chalcopyrite AgInS2 (space group I-42d), ε_[100] = +2%, uniaxial by SevenNet-0 (machine-learned potential) -> strain energy per atom 0.733 meV per atom, uniaxial stress (+ tensile, − compressive) 0.468 GPa
Li6YLuAs4 (space group C2/m), +3% (100) biaxial strain, out-of-plane dimension fixed by PBEsol -> strain energy per atom 13.77 meV per atom, average of the two in-plane principal stresses (tension taken as positive) 4.139 GPa